DFT results

| crystal | space group | method | average distance from the Sr site to its 6 nearest neighbors [Å] |
|---|---|---|---|
| strontium pyroniobate | C2/m, #12 | PBEsol | 2.473 |
| Sr5MgS6 | C2/m, #12 | r²SCAN | 2.994 |
| CaSr4Se3S2 | Cm, #8 | r²SCAN | 3.075 |
| strontium metavanadate | C2/m, #12 | PBEsol | 2.462 |
| SrRuO4F | C2/m, #12 | PBEsol | 2.492 |
| Sr6STeSe4 | C2/m, #12 | r²SCAN | 3.157 |